Simulation summary

Q: What does hybrid DFT (HSE06) give for the (001) surface of Co8Au [I4/mmm] (3.5 Å film) (remark: doubtful: the cells may be in different spin or electronic states, so their differences needn't come from the stated change)?
A: The net magnetization is 1.83 μ_B/atom.